First-principles data

compound; symmetry; system; theory; remark; result; observed
rutile-type silicon(IV) oxide (110) surface; -; 8.9 Å film; rigid-ion Morse (force field); -; surface energy σ 1.99 J/m^2; SiO2 (amorphous): mean surface energy = 0.259 J/m² (296 K, surface enthalpy, dried precipitated silica gel, heat of solution calorimetry)
zinc-blende aluminium arsenide; -; -; PBE+D3(BJ); -; theoretical band gap 1.51 eV; band gap = 2.23 eV
AlGaSc₂O₆; R3; Zr_Sc (site 2 of 2), 1 in 8; DFT-PBE; -; substitution energy 2.48 eV; -
CdMg₃O₄; P4/mmm; Fe_Mg (site 2 of 2), under -2% of biaxial strain in the (001) plane, 1 in 12; PBEsol0; -; "theoretical electronic gap between occupied and empty levels 2.749 eV; total spin magnetic moment of the cell 4 Bohr magnetons; max. atomic spin moment ms 3.665 Bohr magnetons"; -
TiO2-II; Pbcn; (001) surface, 4.9 Å film; DFT-PBEsol; -; CBM depth below vacuum 4.47 eV; TiO2 (rutile, P42/mnm): electron affinity = 4 eV (single crystal, derived from Au barrier height, assuming effective mass 9 m0, Au Schottky barrier)
B₂NP (11-20) surface; R3m; 5.8 Å film; DFT-HSE06; -; ionization potential 5.86 eV; -
Al₂RuNbTi (110) surface; I4mm; 8.7 Å film; PET-OMat-S (machine-learned potential); -; surface energy σ 1.71 J/m^2; -
RuNiAl2; Fm-3m; neutral Ru vacancy, 32-atom cell; r²SCAN+rVV10; -; mean density of states in a window of roughly ±0.4 eV centred on EF 0.291 states/eV per atom; -
Zr4CuHg; P4/mmm; -; DFT-PBE; without LO-TO splitting; highest Γ-point phonon frequency 194 cm^-1; -
Cd3HgSSe3; R3m; -; Stillinger-Weber (force field); -; "G_VRH 29.75 GPa; Young's modulus (Voigt–Reuss–Hill average) 75.68 GPa; single-crystal elastic constant C11 97.29 GPa; single-crystal elastic constant C12 35.32 GPa; single-crystal elastic constant C13 32.67 GPa; single-crystal elastic constant C33 102.1 GPa"; -
baddeleyite-type NbNO (010) surface; -; 10.0 Å film; HSE06@PBE; -; CBM depth below vacuum 1.91 eV; -
Cs₂ClBr; P4/mmm; S_Br, under +1.2% of biaxial strain in the (001) plane, 25% S; DFT-PBEsol; -; "unit-cell edge length a 4.203 Å; c 8.297 Å; average distance from the impurity site to the 14 nearest atoms 3.885 Å; atomic volume change ΔΩ/Ω0 0.239 %"; -